First-principles data

With MACE-MPA-0 (machine-learned potential), we obtain for LaTaN2O in Fmm2, #42 a formation energy of -2.04 eV/atom.
Calculations on La2Au4Zn3Cd in C222, #21 with GGA-PBEsol yield a formation energy of -0.54 eV/atom.
Calculations on Hg6ZnS2Se5 in R3m, #160 with MS-PBEl (remark: doubtful: it includes the strain energy of another functional's geometry) yield a formation energy of -0.21 eV/atom.
Calculations on Sc5Co4Pt in P4/mmm, #123 with HSE yield a formation energy of -0.69 eV/atom.
Calculations on Ga3Al2AsSb4 in Imm2, #44 with r²SCAN yield a formation energy of -0.28 eV/atom.
Calculations on YScF6 in Fm-3m, #225 with GGA-PBEsol yield a formation energy of -4.05 eV/atom.
With vdW-DF3-opt1, we obtain for HfTe3 in P2_1/m, #11 a formation energy of -0.64 eV/atom.
With DFT-LDA, we obtain for RbNa5H6 in P-62m, #189 a formation energy of -0.21 eV/atom.